{"compound": "CdNi2O4", "space_group": "I41/amd", "system": "temperature: 300, mass of: Cd, mass: 24.3", "method": "Boltzmann equation in r2SCAN+U, with Cd's mass set to 24.3", "remark": "without scattering by spins", "b-axis κ_L at 300 K (r2SCAN+U, phonon BTE, one element's mass altered) [W/(m K)]": 11.58, "lattice thermal conductivity along the c axis at 300 K (BTE, r2SCAN+U, one element's mass altered) [W/(m K)]": 8.33}